Computed values

r2SCAN+rVV10//rev-vdW-DF2 predicts that the reaction CH2CHC* → CHCHC* + H* on Ru(0001) (remark: not checked against measurements) has a reaction energy at infinite separation of the adsorbed species of -0.26 eV.

optB88-vdW//rev-vdW-DF2 predicts that the reaction MoCp(NO)* → Mo(NO)* + (Cp)* on Mo(110) (remark: this method puts whole depositions too far uphill; a ligand is bound by another atom than usual) has a reaction energy at infinite separation of the adsorbed species of 0.20 eV.